1. amorphous-phase ZrSiO4, reaction Si-O + H2 → Si-H + H-O of one molecule with one Si-O bond, one typical bond, r = 1.64 Å, θ(Si–O–Si) = 120°, nearest neighbors of attacked Si: 4 O, of leaving O: 2 Si: transition-state theory on r²SCAN+rVV10 (remark: not checked against measurements; a learned potential made the glass; other bonds change too; the highest of 2 saddles; no tunnelling or back reaction) log10 of the pre-exponential factor in s⁻¹ at 25 °C, including the zero-point contribution 11.2, log10 of the pre-exponential factor in s⁻¹ at 400 °C, including the zero-point contribution 11.1, log10 of the pre-exponential factor in s⁻¹ at 900 °C, including the zero-point contribution 11.0
2. amorphous-phase TeO2, reaction Te-O + NH3 → Te-NH2 + H-O of one molecule with one Te-O bond, a single 2.12 Å bond, picked for its low product energy, between the attacked Te (bound to 4 O) and the leaving O (bound to 2 Te, bond angle 141°): transition-state theory on r²SCAN+rVV10 (remark: not checked against measurements; a learned potential made the glass; other bonds change too; the highest of 2 saddles; rough, as the saddle's unstable mode wasn't resolved; no tunnelling or back reaction) log10 of the pre-exponential factor in s⁻¹ at 25 °C, including the zero-point contribution 12.7, log10 of the first-order rate constant in s⁻¹ at 400 °C for a molecule adjacent to the bond 12.3, decadic logarithm of the rate in s⁻¹, normalised per bond, with the dissolved molecules in equilibrium with 1 bar of gas at 400 °C -5.8, log10 of the pre-exponential factor in s⁻¹ at 400 °C, including the zero-point contribution 12.7, log10 of the first-order rate constant in s⁻¹ at 900 °C for a molecule adjacent to the bond 12.5, decadic logarithm of the rate in s⁻¹, normalised per bond, with the dissolved molecules in equilibrium with 1 bar of gas at 900 °C -1.3
3. amorphous hydrogenated silicon with 10 at.% hydrogen content (simulated as H12Si108), reaction Si-Si + HBr → Si-Br + H-Si of one molecule with one Si-Si bond, at one 2.43 Å bond selected for its low-energy transition state, attacked Si coordinated to 4 Si, leaving Si to 4 Si at 94°, 104° and 126° to that bond: transition-state theory on r²SCAN+rVV10 (remark: not checked against measurements; a learned potential made the glass; no tunnelling or back reaction) log10 of the pre-exponential factor in s⁻¹ at 25 °C, including the zero-point contribution 13.6, log10 of the first-order rate constant in s⁻¹ at 400 °C for a molecule adjacent to the bond 10.1, log10 of the pre-exponential factor in s⁻¹ at 400 °C, including the zero-point contribution 12.8, log10 of the first-order rate constant in s⁻¹ at 900 °C for a molecule adjacent to the bond 11.1, log10 of the pre-exponential factor in s⁻¹ at 900 °C, including the zero-point contribution 12.6
4. amorphous SiOₓ with x = 1.75 (modelled as Si40O70), reaction Si-O + HBr → Si-Br + H-O of one molecule with one Si-O bond, at one 1.65 Å bond picked for a low transition state, with the attacked Si bonded to 3 O and 1 Si, and the leaving O to 2 Si at an angle of 135° to the bond: transition-state theory on r²SCAN+rVV10 (remark: not checked against measurements; the glass is a bond-switching model; rough, as the saddle's unstable mode wasn't resolved; no tunnelling or back reaction) log10 of the pre-exponential factor in s⁻¹ at 900 °C, including the zero-point contribution 11.9
5. densified a-SiO2, reaction Si-O + H2 → Si-H + H-O of one molecule with one Si-O bond, one bond selected for low ETS, r = 1.65 Å, CN(attacked Si) = 4 O, CN(leaving O) = 2 Si, θ(Si–O–Si) = 123°: transition-state theory on r²SCAN+rVV10 (remark: not checked against measurements; the glass is a bond-switching model; no tunnelling or back reaction) log10 of the pre-exponential factor in s⁻¹ at 25 °C, including the zero-point contribution 11.4, log10 of the first-order rate constant in s⁻¹ at 400 °C for a molecule adjacent to the bond -1.4, decadic logarithm of the rate in s⁻¹, normalised per bond, with the dissolved molecules in equilibrium with 1 bar of gas at 400 °C -6.5, log10 of the pre-exponential factor in s⁻¹ at 400 °C, including the zero-point contribution 11.2, log10 of the first-order rate constant in s⁻¹ at 900 °C for a molecule adjacent to the bond 3.8, decadic logarithm of the rate in s⁻¹, normalised per bond, with the dissolved molecules in equilibrium with 1 bar of gas at 900 °C -0.8
6. amorphous SiO2 with one OH group to six Si (modelled as Si36O75H6), reaction Si-O + HBr → Si-Br + H-O of one molecule with one Si-O bond, at one 1.63 Å bond picked for a low transition state, with the attacked Si bonded to 4 O, and the leaving O to 2 Si at an angle of 136° to the bond: transition-state theory on r²SCAN+rVV10 (remark: not checked against measurements; the glass is a bond-switching model; rough, as the saddle's unstable mode wasn't resolved; no tunnelling or back reaction) log10 of the pre-exponential factor in s⁻¹ at 25 °C, including the zero-point contribution 11.8, log10 of the first-order rate constant in s⁻¹ at 400 °C for a molecule adjacent to the bond 4.9, decadic logarithm of the rate in s⁻¹, normalised per bond, with the dissolved molecules in equilibrium with 1 bar of gas at 400 °C -0.6, log10 of the pre-exponential factor in s⁻¹ at 400 °C, including the zero-point contribution 11.8, log10 of the first-order rate constant in s⁻¹ at 900 °C for a molecule adjacent to the bond 7.8, decadic logarithm of the rate in s⁻¹, normalised per bond, with the dissolved molecules in equilibrium with 1 bar of gas at 900 °C 1.8
7. silicon-rich hydrogenated amorphous silicon nitride (SiN:H) with 13% H (modelled as Si52N56H16), reaction Si-Si + H2 → Si-H + H-Si of one molecule with one Si-Si bond, at one 2.6 Å bond picked for a low transition state, with the attacked Si bonded to 2 N and 2 Si, and the leaving Si to 1 N and 3 Si at angles of 109°, 112° and 126° to the bond: transition-state theory on r²SCAN+rVV10 (remark: not checked against measurements; the glass is a bond-switching model; other bonds change too; no tunnelling or back reaction) log10 of the pre-exponential factor in s⁻¹ at 900 °C, including the zero-point contribution 10.4
8. amorphous SiC:H dielectric whose H atomic fraction is 42% (represented by Si40C44H60), reaction Si-H + HBr → Si-Br + H2 of one molecule with one Si-H bond, one representative bond, length 1.48 Å, reacting Si center with 1 H and 3 C neighbors, departing H with 1 Si: transition-state theory on r²SCAN+rVV10 (remark: not checked against measurements; the glass is a bond-switching model; no tunnelling or back reaction) log10 of the pre-exponential factor in s⁻¹ at 900 °C, including the zero-point contribution 12.7
9. amorphous TiSi2O6, reaction Si-O + NH3 → Si-NH2 + H-O of one molecule with one Si-O bond, at one 1.61 Å bond picked as typical, with the attacked Si bonded to 4 O, and the leaving O to 2 Si at an angle of 134° to the bond: transition-state theory on r²SCAN+rVV10 (remark: not checked against measurements; a learned potential made the glass; other bonds change too; includes the molecule's move from another atom, where it may react more easily; the attacked bond doesn't fully break; no tunnelling or back reaction) log10 of the pre-exponential factor in s⁻¹ at 25 °C, including the zero-point contribution 14.2, log10 of the pre-exponential factor in s⁻¹ at 400 °C, including the zero-point contribution 13.4, log10 of the pre-exponential factor in s⁻¹ at 900 °C, including the zero-point contribution 13.2
10. borophosphosilicate glass with three B and two P to 14 Si (modelled as Si28B6P4O75), reaction Si-O + HCl → Si-Cl + H-O of one molecule with one Si-O bond, at one 1.61 Å bond picked as typical, with the attacked Si bonded to 4 O, and the leaving O to 2 Si at an angle of 147° to the bond: transition-state theory on r²SCAN+rVV10 (remark: not checked against measurements; the glass is a bond-switching model; the highest of 2 saddles; rough, as the saddle's unstable mode wasn't resolved; no tunnelling or back reaction) log10 of the pre-exponential factor in s⁻¹ at 25 °C, including the zero-point contribution 10.7, log10 of the first-order rate constant in s⁻¹ at 400 °C for a molecule adjacent to the bond -3.1, decadic logarithm of the rate in s⁻¹, normalised per bond, with the dissolved molecules in equilibrium with 1 bar of gas at 400 °C -7.3, log10 of the pre-exponential factor in s⁻¹ at 400 °C, including the zero-point contribution 11.3, log10 of the first-order rate constant in s⁻¹ at 900 °C for a molecule adjacent to the bond 3.2, decadic logarithm of the rate in s⁻¹, normalised per bond, with the dissolved molecules in equilibrium with 1 bar of gas at 900 °C -2.0
11. a-SiOCN (11 at.% H, Si40O40N18C10H14 supercell), reaction Si-C + HBr → Si-Br + H-C of one molecule with one Si-C bond, for one 1.98 Å Si–C bond giving a low transition state and a low product, where the attacked Si has 2 O, 1 N and 1 C nearest neighbours and the leaving C has 2 H and 2 Si at 97°, 109° and 140° to the bond: transition-state theory on r²SCAN+rVV10 (remark: not checked against measurements; the glass is a bond-switching model; no tunnelling or back reaction) log10 of the pre-exponential factor in s⁻¹ at 900 °C, including the zero-point contribution 12.6
12. amorphous SrTiO3, reaction Ti-O + NH3 → Ti-NH2 + H-O of one molecule with one Ti-O bond, at one 1.98 Å bond picked for a low transition state and for a low product, with the attacked Ti bonded to 5 O, and the leaving O to 3 Ti and 1 Sr at angles of 96°, 107° and 156° to the bond: transition-state theory on r²SCAN+rVV10 (remark: not checked against measurements; a learned potential made the glass; other bonds change too; the attacked bond doesn't fully break; no tunnelling or back reaction) log10 of the pre-exponential factor in s⁻¹ at 25 °C, including the zero-point contribution 15.1, log10 of the pre-exponential factor in s⁻¹ at 400 °C, including the zero-point contribution 14.0, log10 of the pre-exponential factor in s⁻¹ at 900 °C, including the zero-point contribution 13.8